Computed values

r2SCAN+rVV10 gives CsRb$_2$BiI$_6$ (space group R3, no. 146) an E$_f$ of -1.2 eV/atom.